{"formula": "substitutional nitrogen (N_O) with additional fluorine near the a-Al2O3/a-InGaZnO4 heterointerface", "case": "6.5 Å into the amorphous InGaZnO4 from interface 1", "xc": "HISS", "remark": "one site in one model; a metastable level in HSE06; includes a wider rearrangement of the stack; its depth differs with its charge; the same calculation in HSE06 missed its lab check", "ε(+3/+2) − E_VBM, a-InGaZnO4 [eV]": 1.94, "ε(-1/-2) − E_VBM, a-InGaZnO4 [eV]": 2.08}
{"formula": "substitutional carbon (C_O) with additional hydrogen near the a-HfO2/a-InGaZnO4 heterointerface", "case": "6.7 Å into the amorphous InGaZnO4 from interface 1", "xc": "HSE", "remark": "one site in one model; one charge is only metastable; the passivant doesn't stay bonded at the defect; includes a wider rearrangement of the stack; an unsure charge correction; its depth differs with its charge; this method missed its lab check", "ε(+5/+4) − E_VBM, a-InGaZnO4 [eV]": 3.66}
{"formula": "C_O+H near the a-SiO2/a-InGaZnO4 interface (model 2)", "case": "6.6 Å into the amorphous InGaZnO4 from interface 1", "xc": "HSE", "remark": "one site in one model; a metastable level; the glass itself may hold the carrier; includes a wider rearrangement of the stack; this method missed its lab check", "ε(+2/+1) − E_VBM, a-InGaZnO4 [eV]": 2.16}